HSE06 gives SnTiO3 (P6_322, #182) a HSE06 hole complexity factor of 1.0, a smallest principal hole effective mass (HSE06) of 0.47 m_0, a HSE06 hole effective mass along the heaviest direction of 0.49 m_0, a min[E_VB1(k) − E_VB2(k)] for the top two valence bands near the VBM (HSE06) of 0.63 eV, an assured HSE06 complexity factor for holes of 1.0 and an assured m*_DOS,h (HSE06) of 0.46 m_0. HSE06 predicts that VAgO3 (Fmmm, #69) has a HSE06 hole complexity factor of 1.8, a smallest principal hole effective mass (HSE06) of 0.75 m_0, a HSE06 hole effective mass along the heaviest direction of 20.16 m_0, a min[E_VB1(k) − E_VB2(k)] for the top two valence bands near the VBM (HSE06) of 1.19 eV, an assured HSE06 complexity factor for holes of 1.8 and an assured m*_DOS,h (HSE06) of 1.86 m_0. HSE06 gives ordered Hg0.25Zn0.75Te (I-42m, #121) (carriers: both) a HSE06 hole complexity factor of 1.1, an assured HSE06 complexity factor for holes of 1.1, a min[E_VB1(k) − E_VB2(k)] for the top two valence bands near the VBM (HSE06) of 0.04 eV and an average effective mass of the heavier carrier (HSE06) of 0.45 m_0. HSE06 gives Fe4PbSr6O10Br4Cl2 (Pmm2, #25) (remark: without spin-orbit coupling) a HSE06 hole complexity factor of 1.3, a smallest principal hole effective mass (HSE06) of 0.67 m_0, a min[E_VB1(k) − E_VB2(k)] for the top two valence bands near the VBM (HSE06) of 0.37 eV, an assured HSE06 complexity factor for holes of 1.3 and an assured m*_DOS,h (HSE06) of 1.63 m_0. HSE06 predicts that Al2MgGeSe2 (I-4m2, #119) has a HSE06 hole complexity factor of 33.1, a smallest principal hole effective mass (HSE06) of 0.32 m_0, a min[E_VB1(k) − E_VB2(k)] for the top two valence bands near the VBM (HSE06) of 0.12 eV, an assured HSE06 complexity factor for holes of 4.2 and an assured m*_DOS,h (HSE06) of 1.36 m_0. HSE06 predicts that BeGeP2 (Pmc2_1, #26) has a HSE06 hole complexity factor of 1.2, a smallest principal hole effective mass (HSE06) of 0.24 m_0, a HSE06 hole effective mass along the heaviest direction of 0.74 m_0, a min[E_VB1(k) − E_VB2(k)] for the top two valence bands near the VBM (HSE06) of 0.06 eV, an assured HSE06 complexity factor for holes of 1.2 and an assured m*_DOS,h (HSE06) of 0.47 m_0. HSE06 predicts that MoIn2N4 (Fd-3m, #227) has a HSE06 hole complexity factor of 2.4, a smallest principal hole effective mass (HSE06) of 0.69 m_0, a HSE06 hole effective mass along the heaviest direction of 0.69 m_0, a min[E_VB1(k) − E_VB2(k)] for the top two valence bands near the VBM (HSE06) of 0.01 eV, an assured HSE06 complexity factor for holes of 2.4 and an assured m*_DOS,h (HSE06) of 1.23 m_0.